Calculated properties

formula; space group; system; method; calculated direct band gap [eV]
Cs4KCuO2Te; P4/mmm; on the lattice of Cs4KCuO2Se; GW (G0W0 from r2SCAN); 1.850